{"compound": "clean (0001) surface of ruthenium in comparison with amorphous SiO₂ bearing 4.1 OH per square nanometer", "system": "initial uptake of bis(1-dimethylamino-2-propoxo)nickel with no inhibitor, precursor gas at 10 Pa", "method": "transition-state theory on rev-vdW-DF2//r²SCAN+rVV10 (no better than guessing on published processes)", "remark": "this method missed its lab check on sticking probabilities; first steps on ideal surfaces, not a film's selectivity; one patch of a glass that a learned potential made; the slab has a lower form; this approach missed its lab check on selectivity; uptake on Ru(0001) may be too high", "log10 of the uptake rate on Ru(0001) over that on SiO2 (150 °C)": 0.0, "log10 of the uptake rate on Ru(0001) over that on SiO2 (250 °C)": 0.1, "log10 of the uptake rate on Ru(0001) over that on SiO2 (350 °C)": 0.2}
{"compound": "bare Ru(0001)", "system": "reaction C3H7O* + H2 → iPrOH + H* at a full inhibitor layer of isopropanol (bound by iPrOH → C3H7O* + ½ H2; 3.8 per nm²), 1.57 nm² cell, gas at 10 Pa", "method": "transition-state theory on r²SCAN+rVV10", "remark": "this method missed its lab check on layers' densities and losses; a lower path may exist; the adsorbed molecule has a nearly broken bond; the loss may only thin the layer", "log10 of the net rate per site in s⁻¹, ignoring competing reactions (150 °C)": 0.1, "log10 of the net rate per site in s⁻¹, ignoring competing reactions (250 °C)": 0.6, "log10 of the net rate per site in s⁻¹, ignoring competing reactions (350 °C)": 1.0, "log10 of the net rate per site in s⁻¹, ignoring competing reactions (450 °C)": 1.3}
{"compound": "model native oxide of W: a-WO₃, 4.1 OH nm⁻²", "system": "reaction [C4H9O3P]H* + Hf(NMe2)4 → [C4H9O3P]Hf(NMe2)3* + HNMe2 (Hf(NMe2)4 = tetrakis(dimethylamido)hafnium) at a full inhibitor layer of butylphosphonic acid (bound by BuPO3H2 + OH* → PC4H10O3* + H2O; 1.4 per nm²), slab cell with a surface area of 1.46 nm²", "method": "rev-vdW-DF2//r²SCAN+rVV10", "remark": "not checked against measurements; may be too low, as electrons probably enter the slab's coarsely sampled conduction band; one patch of a glass that a learned potential made", "reaction energy (from the separated reactants to the adsorbed products) [eV]": -2.00, "reaction energy (from the separated reactants to the separated products) [eV]": -1.36}
{"compound": "TiN(111), with a full layer of O in the places of the next N, and H on one O in three, carrying the product of O-H* + WF6 → O-WF5* + HF", "system": "H2 adsorbed, 0.93 nm² cell", "method": "transition-state theory on rev-vdW-DF2//r²SCAN+rVV10", "remark": "not checked against measurements", "Arrhenius activation energy of molecular desorption (250 °C) [eV]": 0.01, "log10 of the rate constant of molecular desorption in s⁻¹ (150 °C)": 12.2, "log10 of the rate constant of molecular desorption in s⁻¹ (250 °C)": 12.2, "log10 of the rate constant of molecular desorption in s⁻¹ (350 °C)": 12.2, "log10 of the rate constant of molecular desorption in s⁻¹ (450 °C)": 12.2}
{"compound": "pristine Ir(111)", "system": "MoO2Cl2 adsorbed on a full inhibitor layer of butanethiol (bound by BuSH → C4H9S* + ½ H2; 5.7 per nm²), 1.59 nm² periodic slab, gas held at 10 Pa", "method": "transition-state theory on r²SCAN+rVV10", "remark": "not checked against measurements; with estimated vibrations", "log10 of the equilibrium fractional coverage by the intact molecule, ignoring reactions (400 °C)": -8.6}
{"compound": "wurtzite CoO(0001) with 5.7 bridging OH per nm² (a model of native cobalt oxide)", "system": "reaction [C4H9O3P]* + HfCl4 → Cl* + [C4H9O3P]HfCl3* at a full inhibitor layer of butylphosphonic acid (bound by BuPO3H2 → PC4H10O3* + H*; 2.8 per nm²), less one molecule per cell,, 1.40 nm² periodic slab, gas held at 10 Pa", "method": "transition-state theory on HSE06-D3(BJ)//r²SCAN+rVV10", "remark": "not checked against measurements; from a constrained structure, not a true saddle; the product can fall back, so it assumes a further step that takes 1 s; with estimated vibrations", "log10 of the net rate per site in s⁻¹, ignoring competing reactions (150 °C)": -9.7, "log10 of the net rate per site in s⁻¹, ignoring competing reactions (250 °C)": -7.6, "log10 of the net rate per site in s⁻¹, ignoring competing reactions (350 °C)": -6.2}
{"compound": "pristine W(110)", "system": "MoCl5 adsorbed on a full inhibitor layer of phenylphosphonic acid (bound by PhPO3H2 → PC6H6O3* + ½ H2; 2.0 per nm²), less one molecule per cell,, slab cell with a surface area of 1.48 nm²", "method": "transition-state theory on r²SCAN+rVV10", "remark": "not checked against measurements; with estimated vibrations", "Arrhenius activation energy of molecular desorption (400 °C) [eV]": 6.71, "log10 of the prefactor of molecular desorption in s⁻¹ (400 °C)": 18.7, "log10 of the rate constant of molecular desorption in s⁻¹ (250 °C)": -46.0, "log10 of the rate constant of molecular desorption in s⁻¹ (400 °C)": -31.5, "log10 of the rate constant of molecular desorption in s⁻¹ (550 °C)": -22.4}
{"compound": "a-TiO₂ with a surface OH coverage of 4.1 per nm²", "system": "reaction O-H* + Ru(EtCp)(dmpd) → O-Ru(dmpd)* + EtCpH (Ru(EtCp)(dmpd) = (2,4-dimethylpentadienyl)(ethylcyclopentadienyl)ruthenium), 1.46 nm² periodic slab, gas held at 10 Pa", "method": "transition-state theory on optB88-vdW//r²SCAN+rVV10", "remark": "r2SCAN+rVV10 missed its lab check on sticking probabilities; one patch of a glass that a learned potential made", "log10 of the rate constant of the reaction from the adsorbed state in s⁻¹ (250 °C)": -2.1}
{"compound": "amorphous InGaZnO4 with 6.9 OH per nm²", "system": "reaction Hf(OtBu)4 → Hf(OtBu)3* + OtBu* (with one of the surface's OH pulled off it and onto the Hf in the product's settled form; Hf(OtBu)4 = tetrakis(tert-butoxo)hafnium), 2.33 nm² cell", "method": "optB88-vdW//r²SCAN+rVV10", "remark": "r2SCAN+rVV10 missed its lab check on barriers; a lower path may exist; includes a rearrangement of the surface; one patch of a glass that a learned potential made; the adsorbed molecule has a nearly broken bond; the slab has a lower form", "activation barrier (from the adsorbed state) [eV]": 1.56}
{"compound": "amorphous SiO2 with 4.1 OH per nm²", "system": "bis(ethylcyclopentadienyl)ruthenium adsorbed on a full inhibitor layer of benzoic acid (bound by PhCOOH + OH* → C7H5O2* + H2O; 3.4 per nm²), less one molecule per cell,, 1.45 nm² cell, gas at 10 Pa", "method": "transition-state theory on optB88-vdW//r²SCAN+rVV10", "remark": "not checked against measurements; one patch of a glass that a learned potential made; the slab has a lower form; with estimated vibrations", "log10 of the equilibrium fractional coverage by the intact molecule, ignoring reactions (250 °C)": -0.2}
{"compound": "NH₂/H-terminated Si(100)-(2×1) (one of each per dimer, all NH₂ on the same side of the dimer row)", "system": "reaction N-H* + Hf(MeCp)2Me(OMe) → N-Hf(MeCp)2(OMe)* + CH4 (Hf(MeCp)2Me(OMe) = methoxo(methyl)bis(methylcyclopentadienyl)hafnium), slab cell with a surface area of 1.18 nm²", "method": "HSE06-D3(BJ)//r²SCAN+rVV10", "remark": "r2SCAN+rVV10 missed its lab check on barriers; crowded by its periodic images", "activation barrier (from the adsorbed state) [eV]": 1.12}
{"compound": "pristine Mo(110)", "system": "AlCl3 adsorbed on a full inhibitor layer of aniline (bound by aniline → C6H6N* + ½ H2; 2.6 per nm²), 1.54 nm² periodic slab, gas held at 10 Pa", "method": "transition-state theory on r²SCAN+rVV10", "remark": "not checked against measurements; with estimated vibrations", "log10 of the equilibrium fractional coverage by the intact molecule, ignoring reactions (250 °C)": 0.0}
{"compound": "bare Cu(111)", "system": "reaction [C4H9S]* + TiBr4 → Br* + [C4H9S]TiBr3 at a full inhibitor layer of butanethiol (bound by BuSH → C4H9S* + ½ H2; 6.1 per nm²), less one molecule per cell,, 1.48 nm² cell", "method": "r²SCAN+rVV10", "remark": "not checked against measurements; the top may be a constrained point on the way into the layer", "transition-state energy (relative to the separated reactants) [eV]": 0.20}
{"compound": "bare amorphous HfO2", "system": "tricarbonyl(2,3-dimethylbutadiene)ruthenium adsorbed, 1.19 nm² cell, gas at 10 Pa", "method": "transition-state theory on ωB97M-V//r²SCAN+rVV10", "remark": "not checked against measurements; one patch of a glass that a learned potential made", "log10 of the equilibrium fractional coverage by the intact molecule, ignoring reactions (250 °C)": -2.6}
{"compound": "Ru(EtCp)(dmpd)-exposed amorphous Ta₂O₅ (4.7 OH·nm⁻²) carrying O-Ru(EtCp)* from reaction with O-H*, with Hdmpd released", "system": "H2 adsorbed, slab cell with a surface area of 1.27 nm²", "method": "transition-state theory on HSE06-D3(BJ)//r²SCAN+rVV10", "remark": "not checked against measurements; a bond of the adsorbed molecule is much longer than in the gas; one patch of a glass that a learned potential made; the precursor's own reaction is doubtful; the slab has a lower form", "Arrhenius activation energy of molecular desorption (250 °C) [eV]": 0.43, "log10 of the rate constant of molecular desorption in s⁻¹ (150 °C)": 10.4, "log10 of the rate constant of molecular desorption in s⁻¹ (250 °C)": 11.3, "log10 of the rate constant of molecular desorption in s⁻¹ (350 °C)": 12.0, "log10 of the rate constant of molecular desorption in s⁻¹ (450 °C)": 12.5}
{"compound": "bare Co(0001)", "system": "reaction Ru(acac)2(CO)2 → Ru(acac)2(CO)* + CO* (Ru(acac)2(CO)2 = bis(acetylacetonato)dicarbonylruthenium), 1.47 nm² cell, gas at 10 Pa", "method": "transition-state theory on optB88-vdW//r²SCAN+rVV10", "remark": "r2SCAN+rVV10 missed its lab check on sticking probabilities; crowded by its periodic images; the adsorbed molecule has a nearly broken bond; with estimated vibrations", "log10 of the rate constant of the reaction from the adsorbed state in s⁻¹ (250 °C)": 8.4}
{"compound": "amorphous Si3N4 with 4.3 NH2 and 4.3 NH per nm²", "system": "bis(1-dimethylamino-2-propoxo)copper adsorbed, 2.33 nm² cell", "method": "r²SCAN+rVV10", "remark": "one patch of a glass that a learned potential made; the slab has a lower form", "shortest distance from the molecule's O to the surface's H [Å]": 1.89, "net Bader charge of the adsorbed molecule [e]": 0.00}
{"compound": "amorphous Al₂O₃ surface with 7.2 F atoms per nm²", "system": "reaction F* + Hf(MeCp)2Me(OMe) → OMe* + Hf(MeCp)2MeF (Hf(MeCp)2Me(OMe) = methoxo(methyl)bis(methylcyclopentadienyl)hafnium), 2.22 nm² periodic slab, gas held at 10 Pa", "method": "transition-state theory on HSE06-D3(BJ)//r²SCAN+rVV10", "remark": "r2SCAN+rVV10 missed its lab check on sticking probabilities; a higher saddle may lie on the way; one patch of a glass that a learned potential made; the slab has a lower form", "log10 of the net rate per site in s⁻¹, ignoring competing reactions (150 °C)": -4.4, "log10 of the net rate per site in s⁻¹, ignoring competing reactions (250 °C)": 0.0, "log10 of the net rate per site in s⁻¹, ignoring competing reactions (350 °C)": 2.2, "log10 of the net rate per site in s⁻¹, ignoring competing reactions (450 °C)": 2.1}
{"compound": "bare c-TaN(100) (distorted)", "system": "reaction [C2H3O2]* + Ta(NMe2)5 → NMe2* + [C2H3O2]Ta(NMe2)4* (Ta(NMe2)5 = pentakis(dimethylamido)tantalum) at a full inhibitor layer of acetic acid (bound by AcOH → C2H3O2* + ½ H2; 5.2 per nm²), 1.54 nm² periodic slab, gas held at 10 Pa", "method": "transition-state theory on rev-vdW-DF2//r²SCAN+rVV10", "remark": "not checked against measurements; a structure isn't fully relaxed; from a constrained structure, not a true saddle; its electronic state is in doubt; the ideal slab's distortion is peculiar to this cell; with estimated vibrations", "Arrhenius activation energy of the reaction from the adsorbed state (250 °C) [eV]": 4.38, "log10 of the rate constant of the reaction from the adsorbed state in s⁻¹ (250 °C)": -32.0}
{"compound": "pristine C54-TiSi₂(001)", "system": "reaction MoCl5 → MoCl4* + Cl* at a full inhibitor layer of ethanol (bound by EtOH → C2H5O* + H*; 5.1 per nm²), slab cell with a surface area of 1.57 nm²", "method": "r²SCAN+rVV10", "remark": "not checked against measurements; the inhibitors move aside, over an unknown barrier; the slab has a lower form; the top may be a constrained point on the way into the layer", "transition-state energy (relative to the separated reactants) [eV]": -1.03, "shift of the transition-state energy by the inhibitor (inhibited less uninhibited surface, each at its best site) [eV]": 6.23}
{"compound": "(0001)-oriented wurtzite ZnO with a hydroxyl-terminated surface carrying 5.6 bridged OH groups/nm²", "system": "bis(ethylcyclopentadienyl)ruthenium adsorbed, 1.08 nm² periodic slab, gas held at 10 Pa", "method": "transition-state theory on r²SCAN+rVV10", "remark": "not checked against measurements; the polar slab has an unscreened field", "log10 of the equilibrium fractional coverage by the intact molecule, ignoring reactions (250 °C)": -3.3}